{"compound": "vacancy-ordered double perovskite cesium hafnium bromide", "space_group": "No. 225", "method": "MS-PBEl", "volume [Å³ per atom]": 42.1}
{"compound": "Ni3RhZr8", "space_group": "P422", "method": "DFT-PBEsol", "density of states within about 0.4 eV of the Fermi level [states/eV per atom]": 1.125, "shear modulus (Hill average) [GPa]": 24.94, "Young's modulus (Hill average) [GPa]": 70.43, "highest zone-centre vibration of the computed cell [cm⁻¹]": 233.2, "energy of mixing from RhZr2 and NiZr2 in the I4/mcm structure [meV/atom]": -4.519, "Poisson's ratio (Hill average)": 0.412}
{"compound": "Ti2AuC", "space_group": "No. 194", "method": "DFT-PBEsol", "remark": "without LO-TO splitting", "top optical phonon [cm⁻¹]": 636}
{"compound": "CuAgCdSnSe4", "space_group": "No. 82", "method": "SCAN", "remark": "doubtful: it includes the strain energy of another functional's geometry", "energy of formation [eV per atom]": -0.37}
{"compound": "ZrIr2In", "space_group": "No. 47", "method": "DFT (r2SCAN)", "computed band gap [eV]": 0.00}
{"compound": "AgRhS2", "space_group": "P-3m1", "method": "DFT-PBEsol", "elastic constant C44 [GPa]": 2.63, "Poisson's ratio (Hill average)": 0.449}
{"compound": "TaGe2 (tantalum digermanide)", "space_group": "No. 181", "system": "on the lattice of TaSi2", "method": "hybrid DFT (HSE06)", "remark": "doubtful", "density of states within about 0.2 eV of the Fermi level [states/eV per atom]": 0.283}
{"compound": "L12 PtNi3", "method": "rSCAN", "density of states within about 0.2 eV of the Fermi level [states/eV per atom]": 1.266, "mean Fermi velocity [10⁵ m/s]": 2.917, "spin polarisation near the Fermi level [%]": -75.34, "largest spin moment on one atom [μB]": 0.838}